First-principles data

According to r²SCAN+rVV10, the etch step F2(g) → F (on a further Si) + F (on its neighbour Ge and a further Si), with the surface's Ge-Si parted (the first reaction of F2 near the Si-Ge back bond of (*Ge)(*Si)SiF2; once the site has reacted with 1 F2; Ge in place of one of the site's Si neighbours) on Si(100)-(2×1), with one F on each dimer atom (1.18 nm² cell) (remark: the saddle may be that of another motion) has a zero-point energy correction to the activation barrier, relative to the adsorbed state of -0.01 eV and a ΔZPE‡ (separated reactants → TS) of 0.01 eV.
At the r²SCAN+rVV10 level, the etch step (*Ge)3GeH + H2(g) → (*Ge)2GeH2 + *GeH (H2 breaking the Ge-Ge back bond) on Ge(111):H (1 H per top Ge) (A$_{cell}$ = 1.25 nm²) shows a ΔZPE‡ (relative to the adsorbed state) of 0.01 eV, a zero-point correction to the barrier measured from the separated reactants of 0.04 eV, a vibrational zero-point correction to ΔE$_{ads}$ of the unreacted molecule of 0.02 eV and a ZPE(product) − ZPE(separated reactants) of 0.14 eV.
According to r²SCAN+rVV10, the reaction W(CO)6 → W(CO)5* + CO* (dissociative adsorption) on Ru(0001) surface, no adsorbates or surface termination groups (in-plane supercell area 1.01 nm²) has a zero-point correction to the activation barrier (from an intermediate) of -0.01 eV, a difference in zero-point energy between the transition state and the separated reactants of -0.09 eV, a zero-point vibrational contribution to ΔE$_{ads}$ in the pre-reaction state of -0.07 eV and a ZPE contribution to the overall reaction energy, from the separated reactants to the product of -0.09 eV.
At the r²SCAN+rVV10 level, the etch step (*O)2SiF2 + Cl2(g) → (*O)SiClF2 + *OCl (Cl2 breaking the Si-O back bond) on low-quartz SiO$_2$ (0001) surface covered with geminal silanols at 9.7 OH groups per nm² (A$_{cell}$ = 1.44 nm²) shows a ΔZPE‡ (relative to the adsorbed state) of -0.01 eV, a zero-point correction to the barrier measured from the separated reactants of 0.01 eV and a vibrational zero-point correction to ΔE$_{ads}$ of the unreacted molecule of 0.02 eV.
At the r²SCAN+rVV10 level, the reaction N-H* + N-Hf(NEtMe)3* → (N)2Hf(NEtMe)2* + HNEtMe (later ligand exchange; following N-H* + Hf(NEtMe)4 → N-Hf(NEtMe)3* + HNEtMe; the grafted Hf is bonded to one NH and one NH2 of the surface) on β-Si$_3$N$_4$(0001) bearing 6.0 NH$_2$ groups and 6.0 NH groups per nm² (in-plane supercell area 1.50 nm²) shows a ZPE contribution to the activation energy of -0.12 eV and a change in zero-point energy on reaction to the separated products of -0.02 eV.
According to r²SCAN+rVV10, the etch step *AlF + *F → AlF2(g) (the Al is an adatom, and takes F from the terrace) on RuAl(110) with 4.0 F per nm² on the terrace (1.00 nm² slab cell) (remark: r2SCAN+rVV10's magnetism here may be an artefact) has a zero-point-energy contribution to the activation barrier of -0.01 eV.
According to r²SCAN+rVV10, the ligand transfer F* + Si(CH3)4 → CH3* + SiF(CH3)3, which hands CH3 to a top Al atom (originally bonded to 5 F) on amorphous form of AlF$_3$ (1.39 nm² slab cell) (remark: one site of one small amorphous model) has a zero-point energy correction to the activation barrier, relative to the adsorbed state of -0.02 eV, a ΔZPE‡ (separated reactants → TS) of -0.02 eV, a change in zero-point energy on adsorption, before reaction of 0 eV and a ZPVE correction to ΔE$_{rxn}$ (separated products relative to separated reactants) of -0.02 eV.
At the r²SCAN+rVV10 level, the reaction O-H* + O-GaMe2* → (O)2GaMe* + CH4 (later ligand exchange; following O-H* + GaMe3 → O-GaMe2* + CH4; the grafted Ga is bonded to one O and one OH of the surface) on hydroxyl-covered α-Al$_2$O$_3$(0001) surface bearing 15.3 bridging OH groups nm⁻² (in-plane supercell area 1.37 nm²) shows a ZPE contribution to the activation energy of -0.14 eV and a change in zero-point energy on reaction to the separated products of -0.08 eV.
At the r²SCAN+rVV10 level, the reaction CH3* + H* → CH4(g) (recombinative desorption) at the two atoms of the upper terrace's last dimer (Si-CH3 and Ge-H) on otherwise clean Si(001)-(2×1) with rebonded SB step edges (in-plane supercell area 4.73 nm²) (remark: a structure isn't fully relaxed; the steps were kept buckled, though a level form with spins is lower in some methods) shows a ZPE contribution to the activation energy of -0.08 eV.
At the r²SCAN+rVV10 level, the etch step *ReF3 + *F → ReF4(g) (the Re is an adatom, and takes F from the terrace) on Re(0001) with 3.8 F/nm² on the terrace (1.05 nm² slab cell) (remark: a structure isn't fully relaxed) shows a zero-point correction to the activation barrier (from an intermediate) of -0.02 eV.
At the r²SCAN+rVV10 level, the reaction O-H* + Hf(NMe2)4 → O-Hf(NMe2)3* + HNMe2 (first ligand exchange) on GaAs(110) surface with every top-layer Ga capped by one OH and every top-layer As capped by one H (in-plane supercell area 1.35 nm²) shows a ΔZPE‡ (transition state minus adsorbed state) of -0.06 eV, a difference in zero-point energy between the transition state and the separated reactants of -0.03 eV, a zero-point vibrational contribution to ΔE$_{ads}$ in the pre-reaction state of 0.02 eV and a ZPE(separated products) − ZPE(separated reactants) of 0.04 eV.
At the r²SCAN+rVV10 level, the reaction In (second layer) + Si (top layer) → In (top layer) + Si (second layer) (direct exchange between the top two layers; the two bonded atoms swap places directly, with no adatom or vacancy to help) on clean Si(001)-2×1, strained by −1.5% in its plane (2.29 nm² cell) (remark: the surface rearranged as it relaxed) shows a ZPE contribution to the activation energy of -0.04 eV.
At the r²SCAN+rVV10 level, the reaction In(CH3)3(g) + H* → In(CH3)2* + CH4(g) (exchange with a surface group; the molecule's C atom bonds to the surface group's H atom, and the rest of the molecule stays on the surface) at a surface N atom on H-terminated AlN(000$\bar{1}$) (H on 3 of every 4 surface atoms, 1.00 nm² slab cell) shows a ΔZPE‡ (transition state minus adsorbed state) of -0.14 eV, a difference in zero-point energy between the transition state and the separated reactants of -0.08 eV, a zero-point vibrational contribution to ΔE$_{ads}$ in the pre-reaction state of 0.06 eV and a ZPE(separated products) − ZPE(separated reactants) of 0.00 eV.
According to r²SCAN+rVV10, the etch step *MoF3 + *F → MoF4(g) (the Mo is an adatom, and takes F from the terrace) on Mo(110) with 3.6 F/nm² on the terrace (1.12 nm² slab cell) (remark: a structure isn't fully relaxed) has a zero-point-energy contribution to the activation barrier of -0.01 eV.
At the r²SCAN+rVV10 level, the ligand transfer F* + Al(CH3)3 → CH3* + AlF(CH3)2, which hands CH3 to a top Hf atom (originally bonded to 5 F and 1 O) on amorphous HfO2 with 6.7 F per nm² (1.19 nm² cell) (remark: one patch of a glass that a learned potential made; the surface is metastable, as it has a lower form) shows a zero-point energy correction to the activation barrier, relative to the adsorbed state of -0.02 eV, a ΔZPE‡ (separated reactants → TS) of 0.06 eV, a change in zero-point energy on adsorption, before reaction of 0.08 eV and a ZPVE correction to ΔE$_{rxn}$ (separated products relative to separated reactants) of 0.01 eV.
According to r²SCAN+rVV10, the etch step *OH + *OH → *O + H2O(g) (H2O forming from OH and a neighbouring OH; once the site has reacted with 2 HBr) on MgO(100) (clean surface) (A$_{cell}$ = 1.41 nm²) (remark: the initial surface may have a lower form; the saddle covers only a later part of the step) has a zero-point correction to the activation barrier of -0.05 eV.